Calculated properties

Task: estimate the DFT-r2SCAN result for Pd15In4Bi (space group #123).
Answer: average volume of palladium atoms by Bader partitioning 16.5 Å³, average volume of indium atoms by Bader partitioning 14.6 Å³ and average volume of bismuth atoms by Bader partitioning 18.3 Å³

Task: estimate the r2SCAN+rVV10 result for WOBr4 (space group I4/m).
Answer: average volume of tungsten atoms by Bader partitioning 11.2 Å³, average volume of oxygen atoms by Bader partitioning 12.9 Å³ and average volume of bromine atoms by Bader partitioning 32.9 Å³